crystal	space group	case	functional	remark	result
AlGaIn2As4	#160	neutral In vacancy (site 1 of 2), cell size N_atoms = 32	DFT-LDA	-	theoretical gap between the highest occupied and lowest unoccupied levels 0.000 eV
Al2In3ScN6	#8	-	HSE03	-	theoretical energy band gap 2.0 eV
In2Au(110) slab	#225	film thickness 9.5 Å	DFT (PBE)	-	work function 4.1 eV
Li4GeSiS6	#8	Mg-for-Li substitution (site 2 of 2), 1 of 12 replaced	DFT (PBE)	-	unit-cell parameter a 6.813 Å; length of lattice vector b 11.71 Å; c 6.265 Å; average of the 4 shortest interatomic distances from the doping site 2.492 Å; ΔV_atom/V_atom 1.341 %
Mo4S3Te2Se3	#6	-	rev-vdW-DF2	-	directionally averaged hole effective mass (harmonic mean) 1.176 m₀; energy relative to the composition-weighted average of Mo4S3Te5 and Mo4S3Se5 in their Pm forms 5.491 meV per atom
Ge3SSeTe	Cm	(010) surface, 6.0 Å film	DFT (PBE)	-	ionisation energy 5.1 eV
wurtzite InSb	P63mc	(10-10) surface, 4.0 Å film	r2SCAN meta-GGA	doubtful: it includes the strain energy of another functional's geometry	E_surf 0.3 J m-2
InGaScAlO6	Cm	-	DFT (PBEsol)	-	orientationally averaged electronic relative permittivity εr,∞ 3.963; orientationally averaged refractive index in the long-wavelength limit 1.991
Nb2WMo	Cmmm	(010) surface, 4.5 Å film	DFT (PBEsol)	-	electronic density of states near the Fermi level (within about 0.2 eV) 1.077 states/eV per atom
2H-GaCuO2	-	neutral Cu vacancy, -1% biaxial (0001) strain, 32-atom supercell, elemental reference states	DFT (PBE)	-	formation energy E_f 1.0 eV
Fe3Ge2(11-20) slab	#187	film thickness 7.9 Å	r2SCAN meta-GGA	doubtful	work function 4.6 eV
GeSiO4	P21	neutral F interstitial, 24-atom cell	LAK	-	theoretical largest gap near EF 3.288 eV; theoretical gap between the highest occupied and lowest unoccupied levels 1.250 eV